compound	space group	case	theory	result	lab value
Sc3GaSi	Pm-3m	-	PET-OMAD-S (machine-learned potential)	VRH shear modulus G 39.21 GPa; Young's modulus (Voigt–Reuss–Hill average) 96.58 GPa; elastic constant C11 175.0 GPa; elastic constant C12 2.47 GPa; elastic constant C44 21.65 GPa; Poisson's ratio νH in the Hill approximation 0.232	-
KNbNCl	P-6m2	-	DFT (PBEsol)	E_f -0.60 eV/atom	-
NaMg14V	P-6m2	+0.8% biaxial strain in the (0001) plane	DFT (PBEsol)	unit cell dimension a 6.389 Å; cell parameter along the c axis 10.20 Å; D_calc 1.907 g/cm3; average nearest-neighbor distance ⟨dNN⟩ 3.081 Å; min. Mg–1NN distance 3.034 Å; maximum first-shell Mg–neighbour separation r_max 3.248 Å	-
IrRhCo2	R-3m	+0.75% shear strain between [0001] and [1-100]	DFT (PBEsol)	DOS within ~0.2 eV of EF 1.391 states/eV per atom; average band velocity magnitude at EF 3.567 10⁵ m/s; spin polarisation of the electronic states near the Fermi level -17.43 %; maximum atom-resolved spin moment 1.742 μ_B; strain-induced change in total energy 0.248 meV atom⁻¹; shear component of the stress tensor 0.880 GPa	-
Al5Ga3Te4Se4	-	sheet, -0.8% biaxial strain in its plane	DFT (PBEsol)	strain-induced change in total energy 1.290 meV atom⁻¹; average in-plane stress σ2D (+ tensile, − compressive) -0.682 N/m	-
PdNi3Ge2Si2	Pm	-1% biaxial strain in the (001) plane	DFT (PBE)	maximum first-shell Ge–neighbour separation r_max 2.748 Å; εzz (z normal to the (001) plane) 1.264 %	-
NbMo3N4	P2/m	-0.5% uniaxial strain along [001]	DFT (r2SCAN)	DOS within ~0.2 eV of EF 0.465 states/eV per atom; strain-induced change in total energy 0.558 meV atom⁻¹; axial stress under uniaxial loading (tensile positive) -3.496 GPa	-
ordered Mg0.25Cd0.75	P-6m2	-	PET-OMat-S (machine-learned potential)	E_f -0.03 eV/atom	Cd3Mg (P63/mmc): formation enthalpy -20.8 kJ/mol, or -0.0538 eV/atom (298 K)
WRuO4	Cmmm	+2% biaxial strain in the (010) plane	PET-MAD-S 1.6 (machine-learned potential)	volume 11.2 Å³/atom	-
Sc2Ge2Te5	P-3m1	-3% biaxial strain in the (0001) plane, other dimensions held	DFT (LDA)	lowest optical phonon frequency at Γ (imaginary shown as negative) 43.31 cm⁻¹	-
ordered Mg0.5Cd0.25Zn0.25Se	Pm	+1% uniaxial strain along [100]	r2SCAN+D3(BJ)	strain-induced change in total energy 0.560 meV atom⁻¹; axial stress under uniaxial loading (tensile positive) 0.709 GPa	-
BPO4	P21	at 15 GPa	PBE0	calculated direct gap Eg,dir 10.19 eV	-